Crystal & Symmetry & Case & Method & Remark & Result \\
\hline
bare W(110) surface & - & O atom (bonded to C, and to W of the surface; one of 2 alike) of intact adsorbed tricarbonyl(1,3-cyclohexadiene)ruthenium, θ = 0.88 nm⁻² & PBEsol ΔSCF on r²SCAN+rVV10 geometries & not checked against measurements; partly dissociated, with a bond stretched by over 18% & core-level O 1s binding-energy shift (relative to O bonded to C in gaseous Ru(chd)(CO)3, after adding the adsorbate-free surface's work function) -3.34 eV \\
In-Ga-Zn oxide (amorphous, 1:1:2 metal atomic ratio) & - & O atom (of a hydroxyl; neighbours Zn at 1.90 Å (which has 4 O), Zn at 2.03 Å (4 O), Zn at 2.19 Å (4 O); H at 1.001 Å; 1.0 Å from the defect) at interstitial H (charge -1; as a hydroxyl; nearest metals Zn at 2.4 Å, Zn at 2.5 Å, Zn at 2.6 Å, Zn at 2.7 Å and In at 2.8 Å) & r²SCAN ΔSCF & a learned potential made the glass; it may ionize in a larger cell; metals trap two of the electrons, and in HSE06 such forms are almost never as stable as charge +1; without the cell's charged background, about 0.2 eV higher per unit of positive charge & O 1s core-level shift (CLS) from the mean O binding energy in the pristine film 0.48 eV \\
In-Ga-Zn oxide (amorphous, 2:1:2 metal atomic ratio) & - & O atom (neighbours Ga at 1.86 Å (which has 5 O), Zn at 2.01 Å (4 O), In at 2.08 Å (5 O)), sample 5, generated by quenching, no defect introduced & HSE06 ΔSCF on r²SCAN geometries & not checked against measurements; a learned potential made the glass & O 1s core-level shift (CLS) from the mean O binding energy in the pristine film -0.17 eV \\
In-Ga-Zn oxide (amorphous, 1:2:1 metal atomic ratio) & - & O atom (neighbours Ga at 1.85 Å (which has 4 O), In at 2.12 Å (5 O), In at 2.12 Å (4 O); 3.14 Å from the defect) at an O vacancy holding one H (charge +1; as H on metal; the missing O was bonded to 2 In and 1 Ga; nearest metals Ga at 1.9 Å, In at 2.3 Å, In at 2.3 Å, Zn at 3.0 Å and In at 3.7 Å) & r²SCAN ΔSCF & not checked against measurements; a learned potential made the glass; without the cell's charged background, about 0.2 eV higher per unit of positive charge & O 1s core-level shift (CLS) from the mean O binding energy in the pristine film 0.04 eV \\
amorphous oxide of In and Zn in the atomic ratio 1:3 & - & O atom (neighbours Zn at 1.90 Å (which has 4 O), Zn at 1.95 Å (4 O), Zn at 1.97 Å (4 O), Zn at 2.05 Å (4 O)), sample 7, generated by quenching, no defect introduced & HSE06 ΔSCF on r²SCAN geometries & not checked against measurements; a learned potential made the glass & O 1s core-level shift (CLS) from the mean O binding energy in the pristine film -0.01 eV \\
amorphous oxide of Ga and Zn in the atomic ratio 1:1 & - & O atom (of those within 4 Å) whose 1s level changes most at an O vacancy holding one H (charge -1; with two electrons trapped on metals) & r²SCAN ΔSCF & not checked against measurements; a learned potential made the glass; without the cell's charged background, about 0.2 eV higher per unit of positive charge; some sites may ionize in a larger cell; some sites aren't minima in HSE06; some sites include a lasting rearrangement of the glass & mean O 1s binding energy of 27 sites minus that of all O atoms in the defect-free film -0.36 eV; O 1s core-level binding energy shift relative to the O average in the defect-free film (minimum over 27 sites) -1.22 eV; ΔBE(O 1s) relative to the O mean in the defect-free film (max of 27 sites) 0.35 eV; ΔBE(O 1s) vs. the defect-free film's O mean, avg. of the 11 sites bonded to 2 Ga + 1 Zn -0.28 eV; ΔBE(O 1s) vs. the defect-free film's O mean, avg. of the 3 sites bonded to 2 Ga + 2 Zn -0.16 eV; mean O 1s core-level binding-energy shift over the 3 sites bonded to 3 Ga (relative to the O mean in the defect-free film) -0.33 eV \\
In-Ga-Zn oxide (amorphous, 10:1:1 metal atomic ratio) & - & O atom (of a hydroxyl; neighbours In at 2.17 Å (which has 6 O), In at 2.27 Å (5 O), Zn at 2.34 Å (5 O); H at 0.986 Å; 0.99 Å from the defect) at interstitial H (charge -1; as a hydroxyl; nearest metals Ga at 2.4 Å, In at 2.6 Å, In at 2.7 Å, In at 2.7 Å and In at 3.2 Å) & HSE06 ΔSCF on r²SCAN geometries & a learned potential made the glass; metals trap two of the electrons, and in HSE06 such forms are almost never as stable as charge +1; includes a lasting rearrangement of the glass; without the cell's charged background, about 0.2 eV higher per unit of positive charge & O 1s core-level shift (CLS) from the mean O binding energy in the pristine film 1.01 eV \\
amorphous Hf0.5Zr0.5O2 on amorphous SiO2 & - & O atom (bonded to 3 Zr at 2.02 to 2.12 Å; 2.8 Å from the defect's centre; 5.6 Å into the amorphous Hf0.5Zr0.5O2 from the interface) at interstitial H (charge -1; 3.0 Å into the amorphous Hf0.5Zr0.5O2 from the interface) in a stack & PBEsol ΔSCF on HSE06 geometries & atoms' shifts narrowly missed their lab check; one small model of the interface & O 1s binding energy shift with respect to the same atom without the defect -0.15 eV; O 1s chemical shift due to initial-state effects, relative to the same atom in the defect-free system -0.13 eV; final-state term of ΔEB(O 1s) relative to the same atom in the defect-free model -0.02 eV \\
a-Al₂O₃-coated a-InGa₃Zn₂O₈ & - & O atom (bonded to 3 Al at 1.75 to 1.96 Å; 2.3 Å from the defect's centre; 5.4 Å into the amorphous Al2O3 from the other interface) at an O vacancy (charge +2; 5.2 Å into the amorphous Al2O3 from the interface) in a stack & HSE06 ΔSCF & atoms' shifts narrowly missed their lab check; one small model of the interface & ΔBE(O 1s) vs. the interior mean of defect-free amorphous Al₂O₃ 0.92 eV \\
zircon (ZrSiO₄) & - & nitrogen–vacancy defect pair (N_O–V_O), charge +3, atom: O with 1 N at 1.56 Å, 1 Si at 1.72 Å and 1 Zr at 2.18 Å, 1.6 Å from the defect & PBEsol ΔSCF on r²SCAN geometries & such values missed their lab check & O 1s BE shift vs. pristine crystal 2.91 eV \\
(001) silicon with a nitrided SiO₂ dielectric & - & O atom (bonded to 2 Si at 1.59 to 1.71 Å with an angle of 144°; 3.0 Å from the defect's centre; 1.6 Å into the amorphous SiO2 from the interface) at a regular Si-Si bond with added N (charge -1; 1.0 Å into the Si from the interface) in a stack & PBEsol ΔSCF on HSE06 geometries & atoms' shifts narrowly missed their lab check; one small model of the interface & O 1s binding energy shift with respect to the same atom without the defect -1.49 eV; O 1s chemical shift due to initial-state effects, relative to the same atom in the defect-free system -1.43 eV; final-state term of ΔEB(O 1s) relative to the same atom in the defect-free model -0.06 eV \\
amorphous In₂O₃ & - & O atom (of a hydroxyl; neighbours In at 2.10 Å (which has 5 O), In at 2.27 Å (6 O); H at 0.981 Å; 0.98 Å from the defect) at interstitial H (charge +1; as a hydroxyl; nearest metals In at 2.6 Å, In at 2.6 Å, In at 2.6 Å, In at 2.7 Å and In at 2.8 Å) & LAK ΔSCF on r²SCAN geometries & a learned potential made the glass; without the cell's charged background, about 0.2 eV higher per unit of positive charge & O 1s core-level shift (CLS) from the mean O binding energy in the pristine film 1.42 eV \\
a-Al₂O₃-coated a-InGaZn₄O₇ & - & O atom (bonded to 1 H at 0.99 Å and 2 Al at 1.78 to 1.85 Å; bonded to the added H; 2.4 Å into the amorphous Al2O3 from the interface) at an O vacancy with added H (charge +3; 2.6 Å into the amorphous Al2O3 from the interface) in a stack & HSE06 ΔSCF & atoms' shifts narrowly missed their lab check; one small model of the interface; includes a wider rearrangement of the stack; atoms move off their sites; the passivant doesn't stay bonded at the defect & ΔBE(O 1s) vs. the interior mean of defect-free amorphous Al₂O₃ 2.33 eV \\
bare Si0.5Ge0.5(100), with buckled dimers (p(2×2)) & - & O atom (bonded to 2 Si of the surface) of reacted O2 (split into O (on Si) and O (on Ge and Si)), coverage 0.82 per nm² & HSE06 ΔSCF on r²SCAN+rVV10 geometries & not checked against measurements; one random arrangement of the alloy; other products may be lower & O 1s chemical shift referenced to the oxygen atom bonded to 2 H in the free H₂O molecule -4.21 eV \\
amorphous Al2O3 on amorphous SiO2 & - & O atom (bonded to 3 Al at 1.78 to 1.94 Å; 3.5 Å from the defect's centre; 3.7 Å into the amorphous Al2O3 from the other interface) at an O vacancy (charge 0; 4.4 Å into the amorphous Al2O3 from the interface) in a stack & PBEsol ΔSCF on HSE06 geometries & atoms' shifts narrowly missed their lab check; one small model of the interface; includes a wider rearrangement of the stack; atoms move off their sites & ΔBE(O 1s) vs. the interior mean of defect-free amorphous Al₂O₃ 0.20 eV; O 1s initial-state shift with respect to the average binding energy in the interior of the amorphous Al₂O₃ without the defect 0.30 eV; core-hole relaxation contribution to the O 1s chemical shift vs. the defect-free a-Al₂O₃ interior average -0.10 eV \\
HfO2/SiO2 on Si0.5Ge0.5(001) strained to Si & - & O atom (bonded to 2 Si at 1.65 to 1.66 Å with an angle of 142°; 2.1 Å from the defect's centre; 0.1 Å into the Si0.5Ge0.5 from the Si0.5Ge0.5/SiO2 interface at the channel's upper face) at a Si dangling bond (backed by one Ge, one O and one Si) with added F (charge 0; 0.2 Å into the Si0.5Ge0.5 from the Si0.5Ge0.5/SiO2 interface at the channel's upper face) in a stack & PBEsol ΔSCF on HSE06 geometries & atoms' shifts narrowly missed their lab check; one small model of the interface; the alloy is an ordered stand-in & O 1s binding energy shift with respect to the same atom without the defect 0.15 eV; O 1s chemical shift due to initial-state effects, relative to the same atom in the defect-free system 0.15 eV; final-state term of ΔEB(O 1s) relative to the same atom in the defect-free model 0.00 eV \\
beta-Ga₂O₃ & C2/m & beryllium–hafnium defect pair (Be_Ga–Hf_Ga), charge 0, on the Ga site with 6 O at 1.94 to 2.08 Å and the Ga site with 4 O at 1.84 to 1.87 Å, atom: O with 1 Be at 1.73 Å, 1 Ga at 1.97 Å and 1 Hf at 1.97 Å, 1.7 Å from the defect & HSE06 ΔSCF on r²SCAN geometries & such values missed their lab check & O 1s core-level shift relative to the same site in the perfect crystal -0.27 eV; O 1s BE shift referenced to the mean over O sites in the pristine host -0.50 eV \\
bare Cu(111) & - & O atom (bonded to 3 Cu of the surface; one of 2 alike) of the adsorbed product of the step O2 → O* + O* (O2 dissociates at its O-O bond), coverage 1.14 per nm² & r²SCAN ΔSCF on r²SCAN+rVV10 geometries & not checked against measurements; the product may have lower forms & shift in O 1s core ionisation energy (binding energy plus adsorbate-free surface work function) relative to oxygen attached to 2 H in H₂O gas -6.06 eV; oxygen 1s chemical shift (initial-state part, relative to oxygen bonded to 2 H in H₂O vapour, after adding the work function of the surface without adsorbates) 0.25 eV; final-state (FS) term of the O 1s CLS (ref. O bound to 2 H in H₂O gas, adsorbate-free surface WF added) -6.31 eV \\
a-SiO₂-coated a-InGaZnO₄ & - & O atom (bonded to 2 Ga at 1.85 to 1.86 Å and 1 In at 2.20 Å; 2.5 Å from the defect's centre; 2.4 Å into the amorphous InGaZnO4 from the interface) at an O vacancy with 2 N in place of 2 O beside it (charge +2; 1.1 Å into the amorphous InGaZnO4 from the interface) in a stack & r²SCAN ΔSCF on HSE06 geometries & atoms' shifts narrowly missed their lab check; one small model of the interface; includes a wider rearrangement of the stack; an unsure alignment & ΔBE(O 1s) vs. the interior mean of defect-free amorphous InGaZnO₄ 0.84 eV \\
α-Al₂O₃ & R3̄c & hafnium–vacancy defect pair (Hf_Al–V_Al), charge -2, atom: O with 2 Al at 1.75 to 1.85 Å and 1 Hf at 1.89 Å, 1.9 Å from the defect & r²SCAN ΔSCF & such values missed their lab check & O 1s BE shift vs. pristine crystal -1.16 eV; initial-state term of ΔEB(O 1s) (defective minus perfect crystal) -0.99 eV; screening contribution to the O 1s binding-energy shift with respect to the pristine crystal -0.17 eV \\
A-La₂O₃ & - & yttrium–oxygen defect pair (Y_La–Oᵢ), charge 0, on the O site with 6 La at 2.73 Å, atom: O with 1 O at 1.46 Å, 1 Y at 2.32 Å and 3 La at 2.49 to 3.12 Å, part of the defect & PBEsol ΔSCF on r²SCAN geometries & such values missed their lab check & O 1s BE shift referenced to the mean over O sites in the pristine host 2.64 eV \\
amorphous oxide of In and Ga in the atomic ratio 1:5 & - & O atom (neighbours Ga at 1.88 Å (which has 4 O), Ga at 2.04 Å (4 O), Ga at 2.04 Å (4 O), In at 2.19 Å (6 O); 2.34 Å from the defect) at interstitial H (charge -1; as H on metal; nearest metals Ga at 1.6 Å, Ga at 1.9 Å, Ga at 2.6 Å, Ga at 2.9 Å and Ga at 3.0 Å) & LAK ΔSCF on r²SCAN geometries & not checked against measurements; a learned potential made the glass; usually not the lowest form at this charge; without the cell's charged background, about 0.2 eV higher per unit of positive charge & O 1s core-level shift (CLS) from the mean O binding energy in the pristine film 0.22 eV \\
Si4O5N2 on Si(001) & - & O atom (bonded to 2 Si at 1.61 to 1.67 Å with an angle of 168°; 4.8 Å from the defect's centre; 0.5 Å into the amorphous Si4O5N2 from the interface) at an O vacancy with added H (charge -1; 2.1 Å into the amorphous Si4O5N2 from the interface) in a stack & r²SCAN ΔSCF on HSE06 geometries & atoms' shifts narrowly missed their lab check; one small model of the interface & O 1s binding energy shift with respect to the same atom without the defect -0.46 eV \\
rutile TiO2 & P42/mnm & Cu on Ti's site, charge -3, atom: O with 2 Ti at 1.87 Å and 1 Cu at 2.01 Å, 2.0 Å from the defect & r²SCAN ΔSCF & such values missed their lab check & O 1s BE shift vs. pristine crystal 0.12 eV; initial-state term of ΔEB(O 1s) (defective minus perfect crystal) 0.15 eV; screening contribution to the O 1s binding-energy shift with respect to the pristine crystal -0.03 eV \\